Simulation summary

According to PBEsol, Ta substituting for Zr in ZrTe (P-6m2) (1 in 18) has a ΔE_sub of 2.27 eV. According to rVV10, BiSb3S2Se4 (Pm) has an atomic volume of 27.6 Å³/atom.